Simulation summary

## orthorhombic Tl2O2BrCl (No. 25)
r2SCAN+rVV10 results
formation energy from the elements: -0.81 eV per atom

## hexagonal LaGaBi2 (No. 191)
r2SCAN+rVV10 results
width of the energy range where the principal components of Re ε differ in sign: 0.00 eV
average interband dielectric loss factor ε″ over the 800–2500 nm band: 36

## tetragonal VNiRhPd (No. 119)
r²SCAN results
first-neighbor distance r(Ni–Pd): 2.57 Å
first-neighbor distance r(V–Rh): 2.57 Å

## tetragonal CaPd6Sb (No. 123)
r²SCAN results
interband part of Im ε(ω) at a photon energy of 0.5 eV: 31
interband part of Im ε(ω) at a photon energy of 0.75 eV: 36
interband part of Im ε(ω) at a photon energy of 1 eV: 38
interband part of Im ε(ω) at a photon energy of 1.25 eV: 33
interband part of Im ε(ω) at a photon energy of 1.5 eV: 32
interband part of Im ε(ω) at a photon energy of 2 eV: 24

## rhombohedral Sr3(BO3)2 (No. 167)
HSE06 results
computed E_g^dir: 6.31 eV
bandgap calculated with spin–orbit coupling (SOC): 6.29 eV

## monoclinic Mg8Pd2Bi (No. 12)
r²SCAN results
density of states at the Fermi energy including spin-orbit interaction: 0.37 per eV per atom

## tetragonal Ca2MgGe2 (No. 127)
r²SCAN results
single-crystal elastic constant C11: 86.6 GPa
single-crystal elastic constant C12: 29.5 GPa
single-crystal elastic constant C13: 33.1 GPa
single-crystal elastic constant C33: 89.1 GPa
single-crystal elastic constant C44: 42.4 GPa
single-crystal elastic constant C66: 54.3 GPa

## cubic YScCoRu (No. 216)
r²SCAN results
V/N: 17.9 Å3/atom

## Nb3TeS (P21/m)
r²SCAN results
C_abs/V of a small sphere in water (400–700 nm): 11 μm²/μm³
C_abs/V of a small sphere in water (700–1350 nm): 4.1 μm²/μm³

## triclinic Ga27As26N (No. 1)
r2SCAN shifted to the HSE06 gap results
n_∞: 3.29
ε_∞: 10.8
RI at 589 nm: 3.71
long-wavelength Δn: 0.005
birefringence at 589 nm: 0.106
photon energy hν at the 1 per micron onset of direct absorption: 1.14 eV

## monoclinic SrRuO3 (No. 12)
r2SCAN + spin-orbit coupling results
SOC-induced valence-band spin splitting: 0.00 meV
k-linear spin-splitting coefficient of the valence band: 0.00 eV Å
magnitude of the conduction-band spin splitting: 0.00 meV
conduction-band spin-splitting coefficient α: 0.00 eV Å

## rhombohedral RbK2SbCl6 (No. 146)
r2SCAN+rVV10 results
main component V_zz of the EFG tensor at Rb: 1.52 ×10²¹ V/m²
EFG asymmetry (Rb): 0.00
magnitude of C_Q(Rb): 4.90 MHz
highest ν_NQR(Rb): 2.45 MHz
main component V_zz of the EFG tensor at Sb: -1.58 ×10²¹ V/m²
EFG asymmetry (Sb): 0.00

## CsAlH (R-3m)
HSE06 results
computed E_gap: 0.37 eV

## CrTe2F (R-3m)
r2SCAN+rVV10 results
formation energy from the elements: -0.64 eV per atom

## monoclinic RaSrAs6 (No. 8)
r2SCAN+rVV10 results
n(As 4s) per atom summed over filled states: 1.7
centre of gravity of the occupied As 4s states with respect to the Fermi energy: -11.29 eV
n(As 4p) per atom summed over filled states: 3.7
centre of gravity of the occupied As 4p states with respect to the Fermi energy: -3.50 eV

## tetragonal TaI2Br5 (No. 107)
r2SCAN+rVV10 results
magnetic moment per atom: 0.07 μB/atom